Simulation summary

DFT (PBE) run on Ag6InSn (Pmm2), neutral In-on-Ag antisite (site 1 of 4), 32-atom cell finished: density of states within about 0.4 eV of the Fermi level = 0.334 states/eV per atom
r2SCAN meta-GGA run on InZr2C MAX phase, V_Zr⁰, 32-atom cell finished: density of states within about 0.4 eV of the Fermi level = 0.433 states/eV per atom
optB88-vdW run on HfZr2N3 (C2/m), O substituting for N (site 1 of 2), 16.7% O finished: density of states within about 0.4 eV of the Fermi level = 0.340 states/eV per atom
SCAN run on PbSi3 (R3m), As substituting for Si (next to 3 Pb and 1 Si), 4.76% As (remark: doubtful) finished: density of states within about 0.4 eV of the Fermi level = 0.170 states/eV per atom
r2SCAN meta-GGA run on PtGe2 (Pnnm), Ga_Ge, under +1% of biaxial strain in the (100) plane, 25% Ga finished: density of states within about 0.4 eV of the Fermi level = 0.429 states/eV per atom
r2SCAN meta-GGA run on Ni16Ta6Si7 (Fm-3m) finished: density of states within about 0.4 eV of the Fermi level = 0.574 states/eV per atom
SCAN run on Al2Ru4NbTi (P4/mmm) (remark: doubtful) finished: density of states within about 0.4 eV of the Fermi level = 0.447 states/eV per atom
r2SCAN+D3(BJ) run on ordered TiS1.5Se0.5 (P3m1), V_Se⁰, 24-atom cell (remark: doubtful) finished: density of states within about 0.4 eV of the Fermi level = 0.397 states/eV per atom